Computed values

Formula & Symmetry & Theory & Result \\
\hline
Cs5KH6 & C2/m & r2SCAN+rVV10 & electron density of states mass 0.72 m_e; effective density of conduction states at 300 K 1.5e+19 per cm³; distance to the next conduction band 0.74 eV; hole mass 0.89 m_e; hole density of states mass 1.9 m_e; effective density of valence states at 300 K 6.5e+19 per cm³ \\
C5H6ClN3 & P2_1/c & r2SCAN+rVV10 & electron density of states mass 4.2 m_e; effective density of conduction states at 300 K 2.2e+20 per cm³; distance to the next conduction band 0.00 eV; hole mass 7.1 m_e; hole density of states mass 8.2 m_e; effective density of valence states at 300 K 5.9e+20 per cm³ \\
NaTl2Ni2F7 & I4/mmm & r2SCAN+U & electron density of states mass 2.4 m_e; effective density of conduction states at 300 K 9.1e+19 per cm³; distance to the next conduction band of its spin 0.00 eV; hole mass 2.0 m_e; hole density of states mass 5.9 m_e; effective density of valence states at 300 K 3.6e+20 per cm³ \\
LiIn3Cl6 & Fm-3m & r2SCAN+rVV10 & electron density of states mass 0.55 m_e; effective density of conduction states at 300 K 1e+19 per cm³; distance to the next conduction band 2.80 eV; hole mass 1.1 m_e; hole density of states mass 3.1 m_e; effective density of valence states at 300 K 1.4e+20 per cm³ \\
AuIn5Te8 & C2 & r2SCAN+rVV10 & electron density of states mass 0.13 m_e; effective density of conduction states at 300 K 1.2e+18 per cm³; distance to the next conduction band 0.53 eV; hole mass 0.48 m_e; hole density of states mass 0.71 m_e; effective density of valence states at 300 K 1.5e+19 per cm³ \\
C16H9MnO6 & P-1 & r2SCAN+rVV10 & electron density of states mass 6.3 m_e; effective density of conduction states at 300 K 4e+20 per cm³; distance to the next conduction band 0.00 eV; hole density of states mass 19 m_e; effective density of valence states at 300 K 2e+21 per cm³; distance to the next valence band 0.00 eV \\
La5As2O10Br & C2/m & r²SCAN & electron density of states mass 1.0 m_e; effective density of conduction states at 300 K 2.6e+19 per cm³; distance to the next conduction band 0.36 eV; hole mass 7.7 m_e; hole density of states mass 12 m_e; effective density of valence states at 300 K 1.1e+21 per cm³ \\
NaInSnS4 & I-4 & r2SCAN+rVV10 & electron density of states mass 0.33 m_e; effective density of conduction states at 300 K 4.7e+18 per cm³; distance to the next conduction band 1.15 eV; hole mass 1.8 m_e; hole density of states mass 2.0 m_e; effective density of valence states at 300 K 7.3e+19 per cm³ \\
tetragonal praseodymium vanadate & I4_1/amd & r²SCAN & electron density of states mass 1.1 m_e; effective density of conduction states at 300 K 2.9e+19 per cm³; distance to the next conduction band 0.73 eV; hole mass 4.1 m_e; hole density of states mass 8.1 m_e; effective density of valence states at 300 K 5.8e+20 per cm³ \\
BaP2TeS8 & R-3 & r²SCAN & electron density of states mass 4.9 m_e; effective density of conduction states at 300 K 2.7e+20 per cm³; distance to the next conduction band 0.00 eV; hole mass 2.0 m_e; hole density of states mass 6.1 m_e; effective density of valence states at 300 K 3.8e+20 per cm³ \\
SrZr4(AsO4)6 & R-3 & r²SCAN & electron density of states mass 7.9 m_e; effective density of conduction states at 300 K 5.6e+20 per cm³; distance to the next conduction band 0.00 eV; hole mass 29 m_e; hole density of states mass 23 m_e; effective density of valence states at 300 K 2.8e+21 per cm³ \\
C4HClN2S2 & P21/c & r2SCAN+rVV10 & electron density of states mass 3.1 m_e; effective density of conduction states at 300 K 1.3e+20 per cm³; distance to the next conduction band 0.00 eV; hole mass 3.8 m_e; hole density of states mass 4.9 m_e; effective density of valence states at 300 K 2.7e+20 per cm³ \\